DFT results

| Crystal | Case | Method | Remark | Result |
|---|---|---|---|---|
| Mo((CH3)3CN)(N(CH3)2) dissociation to Mo(N(CH3)2) + (CH3)3CN (all species adsorbed on Mo(110)) | - | optB88-vdW//rev-vdW-DF2 | the same calculation in rev-vdW-DF2 missed its lab check; no saddle was found on the path | E_max(proposed path) − E(adsorbed reactant) 0.11 eV |
| AlH(CH3)_ad → Al(CH3)_ad + H_ad on Al-terminated γ-TiAl (110) | - | RPBE//rev-vdW-DF2 | no saddle, as the path falls straight to the products | E_max(proposed path) − E(adsorbed reactant) 0.13 eV |
| dissociation of adsorbed SiHCl into SiH* and Cl* on Si-terminated C54 TiSi2(111) | - | r2SCAN+rVV10//rev-vdW-DF2 | the same calculation in rev-vdW-DF2 missed its lab check; no saddle, as the path falls straight to the products | E_max(proposed path) − E(adsorbed reactant) 0.65 eV |
| Al(CH3)3(ads) → Al(CH3)2(ads) + CH3(ads) on Al3Ti(110) with Al termination | - | r2SCAN+rVV10//rev-vdW-DF2 | the same calculation in rev-vdW-DF2 missed its lab check; no saddle, as the path falls straight to the products; further bonds break past the saddle | E_max(proposed path) − E(adsorbed reactant) 0.05 eV; E_max of the proposed path vs. gas-phase reactant -1.07 eV |
| the reaction O3* → O2* + O* on Ir(111) | - | optB88-vdW//rev-vdW-DF2 | the same calculation in rev-vdW-DF2 missed its lab check; it probably has a faster way to split; no saddle, as the path falls straight to the products; the top lies below the separated reactants or products | E_max(proposed path) − E(adsorbed reactant) -0.03 eV; E_max of the proposed path vs. gas-phase reactant -2.76 eV |
| reaction AlCpI2* → AlCpI* + I* on Al/Ir-terminated IrAl(110) | - | r2SCAN+rVV10//rev-vdW-DF2 | the same calculation in rev-vdW-DF2 missed its lab check; no saddle was found on the path | E_max(proposed path) − E(adsorbed reactant) 0.30 eV; E_max of the proposed path vs. gas-phase reactant -3.80 eV |
| the reaction SiHCl2* → SiHCl* + Cl* on Si-terminated tetragonal MoSi2(112) | - | RPBE//rev-vdW-DF2 | no saddle, as the path falls straight to the products | E_max(proposed path) − E(adsorbed reactant) 0.39 eV |
| Ni(CO)4_ads → Ni(CO)3_ads + CO_ads on the Ni/Si-terminated (111) face of NiSi (areal density of preadsorbed Si = 5.2 nm⁻²) | surface cell area 1.16 nm² | optB88-vdW//rev-vdW-DF2 | the same calculation in rev-vdW-DF2 missed its lab check on clean surfaces' barriers; the surface itself rearranges; an adsorbed state may be short-lived; the barrier may be far too high, as the top wasn't joined to the reactant; no saddle, as the path falls straight to the products | E_max(proposed path) − E(adsorbed reactant) 0.18 eV |
| reaction Al(Me-amd)(CH3)* → Al(Me-amd)* + CH3* on Rh(111) | Me-amd: N,N'-dimethylacetamidinate | r2SCAN+rVV10//rev-vdW-DF2 | the same calculation in rev-vdW-DF2 missed its lab check; no saddle, as the path falls straight to the products; the slab's lower magnetic state isn't used | E_max(proposed path) − E(adsorbed reactant) 0.81 eV |
| O2* → 2 O* on acac-precovered Ru(0001) (1.9 acac/nm²) | 1.59 nm² cell, acac: acetylacetonate | rev-vdW-DF2 | this method missed its lab check on clean surfaces' barriers; an adsorbed state may be short-lived; no saddle, as the path falls straight to the products | E_max(proposed path) − E(adsorbed reactant) 0.21 eV |
| Al(CH3CH(CH2)CH3)Cl* and Cl* formation from Al(CH3CH(CH2)CH3)Cl2* on the RhAl(110) surface terminated by aluminum and rhodium | - | optB88-vdW//rev-vdW-DF2 | the same calculation in rev-vdW-DF2 missed its lab check; no saddle was found on the path | E_max(proposed path) − E(adsorbed reactant) 0.13 eV; E_max of the proposed path vs. gas-phase reactant -1.96 eV |
| CH3N(CH3)CH2CH(ads) → N(CH3)2(ads) + CH2CH(ads) on CoSi2(111) with Si termination | - | optB88-vdW//rev-vdW-DF2 | the same calculation in rev-vdW-DF2 missed its lab check; no saddle was found on the path | E_max(proposed path) − E(adsorbed reactant) 0.81 eV |